First-principles data

Crystal & Symmetry & System & Method & Remark & Frequency of the lowest Γ-point optical mode (negative values denote imaginary frequencies) [cm^-1] \\
\hline
CuNi$_2$AuSn$_2$ & P$\bar{3}$m1, no. 164 & - & PET-OMat-S (machine-learned potential) & - & 55.30 \\
PbSe & - & sheet, at the lattice parameters of SnSe & PW91 & doubtful: a control may not isolate what it is meant to, or may not be quite as described & 38.14 \\
In$_2$AlP$_2$Sb & Imm2, no. 44 & +1.5% (100) biaxial strain, out-of-plane dimension fixed & GGA-PBEsol & - & 50.21 \\
Hg6ZnS7 & I-4m2 & - & MACE-MPA-0 (machine-learned potential) & - & 18.77 \\